Simulation summary

Task: estimate the hybrid DFT (HSE06) result for a Ge_Al-Ca_Al pair in corundum (Al2O3) (charge -1, spin 1/2, about C3 symmetry, nucleus: O with 4 Al at 1.82 to 2.00 Å, 4.23 Å from the atom with the most spin, mean of 3 alike) (remark: this charge is never the stable one).
Answer: p-projected spin magnetization within the atom's PAW sphere 0.003 electrons

Q: What does hybrid DFT (HSE06) give for a Ta_Hf-Sn_Hf pair in monoclinic HfO2 (No. 14) (charge 0, spin 1/2, about C1 symmetry, nucleus: O with 3 Hf at 2.10 to 2.21 Å and 1 Sn at 2.36 Å, 2.36 Å from the atom with the most spin) (remark: this charge is never the stable one)?
A: The p-projected spin magnetization within the atom's PAW sphere is 0.034 electrons.

Q: What does hybrid DFT (HSE06) give for Al_B in hexagonal BN (at the measured lattice, charge -1, spin 1/2, about Cs symmetry, nucleus: N with 3 B at 1.43 to 1.49 Å, 1.49 Å from the atom with the most spin, mean of 2 alike) (remark: this charge is never the stable one)?
A: The p-projected spin magnetization within the atom's PAW sphere is 0.021 electrons.

Task: estimate the hybrid DFT (HSE06) result for Mn on Ga's site next to a vacancy of N in wurtzite GaN (P63mc) (charge -1, spin 2, about C1 symmetry, nucleus: N with 4 Ga at 1.92 to 1.96 Å, 3.64 Å from the atom with the most spin) (remark: may be spin-contaminated).
Answer: p-projected spin magnetization within the atom's PAW sphere -0.013 electrons